Calculated properties

According to HSE06 ΔSCF on r²SCAN+rVV10 geometries, a surface Hf atom (bonded to 3 O and 2 F, and to F of the adsorbate; 3.4 Å below the adsorbate-free surface's top heavy atom) beside reacted NF3 (split into NO (with O from the slab, with no bond to the surface) and 3 × F (on Hf)) on amorphous HfO2 with 6.7 F per nm² (coverage 0.84 per nm²) (remark: its lab check passed, but had no case like this; one small patch, and a learned potential made the glass; the surface is metastable, as it has a lower form; its calibration, in a metal, may not carry over; other products may be lower; less sure for a transition metal in a compound) has a Hf 4f7/2 binding energy (referenced to the vacuum level of the adsorbate-free surface, calibrated to one measured line) of 23.10 eV.